When the band of the Al-O stretch of OH bonded to Al (5 modes per cell) on OH-terminated α-Al2O3(1-102) with 4.1 terminal OH nm⁻² and 4.1 bridging OH nm⁻² (in-plane cell area of 1.2 nm²) is calculated with rev-vdW-DF2 (remark: such values missed their lab check in r2SCAN+rVV10), the harmonic band position averaged over modes with intensities as weights is 656 cm^-1.